Simulation summary

The (11-20) facet of InGaAl3P5 [R3m] (film 7.8 angstroms in thickness) was studied in DFT-r2SCAN, where its surface energy σ equals 0.89 J/m^2.
Within BEEF-vdW, body-centered cubic vanadium is found to have an electronic density of states near the Fermi level (within about 0.4 eV) of 1.702 states/eV per atom.
Within PET-OMat-S (machine-learned potential), phosphorus at the nitrogen position (4-fold site) in Hf4N5 [I4/m] (1 of 20 replaced) is found to have a substitution energy E_sub of 2.46 eV.
Molybdenum at the vanadium position in NaCaVO4 [Cmcm] (1 of 4 replaced) was studied in DD-RSH-CAM, where its calculated energy gap between occupied and unoccupied states equals 4.347 eV, its total spin magnetic moment of the cell equals 1 μ_B and its maximum local spin moment equals 0.542 μ_B.
Within PET-OMat-S (machine-learned potential), Ti3Sb [I4/mcm] is found to have a formation energy of -0.32 eV per atom.
Neutral tellurium on the titanium site (site 1 of 2) in Ti3NTe [Cmcm] (30 atoms per supercell) was studied in DFT-HSE06, where its electronic density of states near the Fermi level (within about 0.4 eV) equals 0.471 states/eV per atom.
Tin at the aluminum position in Ti2Cu3Al [P63/mmc] (1 of 6 replaced) was studied in DFT-r2SCAN, where its substitution energy E_sub equals 0.52 eV.
Within HISS+SOC, the (010) surface of Ag2CdSiS3Se [Cm] (7.8 Å film) (remark: doubtful: it includes the strain energy of another functional's geometry) is found to have a surface energy σ of 0.41 J/m^2.
Within DFT-r2SCAN, the (010) facet of Cd3ZnS2Se2 [Amm2] (film 5.3 angstroms in thickness) (remark: doubtful: it includes the strain energy of another functional's geometry) is found to have a surface energy σ of 0.53 J/m^2.
The (110) surface of NaCdSbS3 [C2/c] (8.5 Å film) was studied in DFT (LDA), where its calculated bandgap equals 0.73 eV.
Phosphorus at the tellurium position (site 1 of 4) in WTiMo2Te8 [P-6m2] (1 of 24 replaced) was studied in DFT-HSE06, where its electronic density of states near the Fermi level (within about 0.4 eV) equals 0.162 states/eV per atom.
Within DFT-PBEsol, lanthanum at the neptunium position in NpCo2 [Fd-3m] (25% La-doped) (remark: doubtful) is found to have an electronic density of states near the Fermi level (within about 0.4 eV) of 1.840 states/eV per atom, a near-E_F spin polarization of 49.68 %, a total spin magnetic moment of the cell of 5.608 μ_B and a maximum local spin moment of 2.512 μ_B.
Within DFT (LDA), a neutral Cs interstitial in Cs2MgCrH6 [P-3m1] (30-atom cell) is found to have a total spin magnetic moment of the cell of 5 μ_B and a maximum local spin moment of 1.540 μ_B.
The (11-20) facet of AlGeP [P3m1] (film 9.8 angstroms in thickness) was studied in DFT (LDA) (remark: doubtful: it includes the strain energy of another functional's geometry), where its surface energy σ equals 1.14 J/m^2.
Within PBEsol+DMFT, tellurium at the selenium position (3-fold site) in Cr4SbSe8 [R-3m] (1 of 16 replaced) is found to have a largest screened d-shell local moment in the paramagnetic phase of 3.410 μ_B and a largest instantaneous d-shell magnetic moment of 3.622 μ_B.
Titanium at the scandium position in Sc2NiAl8 [P4/mmm] (1 of 8 replaced) was studied in r²SCAN+SOC, where its substitution energy E_sub equals 0.40 eV.
Ge3Bi2S6 [Cm] was studied in DFT-r2SCAN, where its electronic density of states near the Fermi level (within about 0.4 eV) equals 0.170 states/eV per atom.
Within DFT-PBEsol, lead at the indium position (site 2 of 2) in TlIn4I5 [C2/m] (1 of 12 replaced) (remark: doubtful) is found to have a substitution energy E_sub of 0.81 eV.
Cadmium at the ruthenium position in Ru3Sn7 [Im-3m] (1 of 12 replaced) was studied in r²SCAN+rVV10 (remark: doubtful), where its substitution energy E_sub equals 1.06 eV.
A (100) film of Au8Ag3 (~13 Å thick ({510} of the parent cubic lattice), outermost Au replaced by Cu) was studied in DFT-HSE06, where its electronic density of states near the Fermi level (within about 0.2 eV) equals 0.205 states/eV per atom.
Within DFT-PBEsol, titanium at the cobalt position in MnCo2Ge [Fm-3m] (1 of 16 replaced) (remark: doubtful) is found to have a substitution energy E_sub of 0.42 eV.
Br substituting for Te in Zr6VTe2 [P-62m] (25% Br) was studied in r²SCAN+SOC, where its electronic density of states near the Fermi level (within about 0.4 eV) equals 0.873 states/eV per atom.
Within DFT-HSE06, the (100) surface of Ga3N2P [Imm2] (5.1 Å film) is found to have a calculated bandgap of 2.05 eV.
Neutral krypton at an interstitial site in IrAl5 [I4/mcm] (in the iridium-rich limit, using a cell of 24 atoms) was studied in DFT-r2SCAN, where its E_form equals 6.58 eV.
Neutral rhodium on the magnesium site in MgFeRhPt [F-43m] (32-atom supercell, referenced to the pure elements) was studied in DFT-PBEsol, where its E_form equals 1.53 eV.
Manganese at the indium position in thortveitite-type indium disilicate (1 of 6 replaced) was studied in DFT-r2SCAN, where its substitution energy E_sub equals 0.06 eV.
Within DFT-r2SCAN, Ca2RuIrSn4 [Amm2] is found to have an electronic density of states near the Fermi level (within about 0.4 eV) of 0.433 states/eV per atom.
The (100) facet of Ti2Nb5Mo [I4/mmm] (film 11.4 angstroms in thickness) was studied in PET-MAD-S 1.6 (machine-learned potential), where its surface energy σ equals 2.18 J/m^2.
Within DFT-HSE06, La2Au2Al [P4/mbm] is found to have an electronic density of states near the Fermi level (within about 0.4 eV) of 0.588 states/eV per atom.
Ag12InSn2 [I4/m] was studied in PET-OMat-S (machine-learned potential), where its C44 equals 32.37 GPa, its highest Γ-point phonon frequency of the simulation cell equals 132.1 cm-1, its formation energy referenced to the I4/m phases of Ag4In and Ag4Sn equals 2.028 meV per atom, its Poisson's ratio (Voigt–Reuss–Hill average) equals 0.405, its longitudinal wave speed c_L in a polycrystal equals 3.238 km s⁻¹ and its transverse elastic wave velocity in the polycrystal equals 1.295 km s⁻¹.
Within HISS, the (100) facet of TiNbMo5 [Fmm2] (film 7.9 angstroms in thickness) is found to have an electronic density of states near the Fermi level (within about 0.2 eV) of 0.733 states/eV per atom.
Within DFT-HSE06, a neutral strontium vacancy defect in SrSb2Se4 [Fdd2] (28 atoms per supercell) is found to have a calculated maximum gap around the Fermi energy of 1.501 eV and a calculated energy gap between occupied and unoccupied states of 0.000 eV.